Compound  Symmetry  System  Theory  Specific surface energy [J/m2]
9R-barium manganese trioxide  R3̄m  (101̄4) surface plane, terminated by a half-occupied layer of O over Mn  r²SCAN+U  1.1
Ba₃Sc₂WO₉  P3̄m1  (101̄0) surface plane, terminated by a half-occupied layer of O over BaSc  r²SCAN  1.3
MgAlO(PO₄)  P2₁/c  (010) surface plane, terminated by O over O and AlO  r²SCAN  1.3
Aurivillius-phase strontium bismuth niobium oxide  Cmc2₁  (110) surface plane, terminated by O over O, Bi and NbO  r²SCAN  1.0
NdRh₂Si₂  I4/mmm  (101) surface plane, terminated by Si over Rh  r²SCAN  1.9
Pt₅Se₄  P2₁/c  (100) surface plane, terminated by Se over Pt  r²SCAN  1.0
CoNi₇Si₈  P1̄  (010) surface plane, terminated by Si over Ni, Si, Ni, Ni, Si and Co  r²SCAN  2.0
Ti₂Ge₃Si  C222₁  (110) surface plane, terminated by a half-occupied layer of Ge over a half-occupied layer of Ge and 2 Ti  r²SCAN  1.6
NbPSe  Immm  (010) surface, ending in P over Nb2Se2  r²SCAN  0.5
Mg2Al4Si5O18  Cccm  (110) surface, ending in half a plane of Al2Si2 over 4 O  r²SCAN  1.8
AgNb₂PS₁₀  C2/c  (110) surface plane, terminated by S over AgS₃, P, Ag and S  r²SCAN+rVV10  0.2
Nb₆O  C2/m  (110) surface plane, terminated by a half-occupied layer of O over Nb  r²SCAN  2.4